Computed values

GaAlN2 (No. 8), V_N^0 defect (site 4 of 6), 24-atom simulation cell, with respect to the elemental phases
functional: GGA-PBEsol
E_form: 4.55 eV

Li2TaNbO6 (No. 38), V_O^0 defect (next to 1 Li, 1 Nb and 1 Ta), 30-atom simulation cell, with respect to the elemental phases
functional: GGA-PBEsol
remark: doubtful: it includes the strain energy of another functional's geometry
E_form: 5.83 eV

Ba2SrTi3O9 (Pm), neutral Ba vacancy (site 1 of 2), 30-atom cell, from the pure elements
functional: GGA-PBEsol
remark: doubtful
E_form: 8.98 eV

AuCu2I3 (No. 156), V_Cu^0 defect (site 4 of 4), 36-atom simulation cell, with respect to the elemental phases
functional: GGA-PBEsol
E_form: -0.37 eV

α-CsCl (No. 221), V_Cl^0 defect, 32-atom simulation cell, Cl-rich chemical potentials
functional: MACE-MPA-0 (machine-learned potential)
E_form: 3.36 eV

MgCd3Zn4O8 (No. 156), V_O^0 defect (site 5 of 8), 48-atom simulation cell, with respect to the elemental phases
functional: GGA-PBE
E_form: 3.25 eV

InGa2As3 (No. 1), V_Ga^0 defect (site 1 of 4), 24-atom simulation cell, with respect to the elemental phases
functional: GGA-PBEsol
remark: doubtful
E_form: 3.00 eV

W2MoSi6 (No. 69), H_i^0 defect, 27-atom simulation cell, with respect to the elemental phases
functional: MACE-MPA-0 (machine-learned potential)
E_form: 1.20 eV